{"formula": "Ba3Sr3Sn2O2", "sg": "R-3m", "case": "1 + 1 superlattice", "xc": "r²SCAN", "remark": "doubtful", "mean interatomic distance between barium and its 2 nearest neighbouring atoms [Å]": 2.745}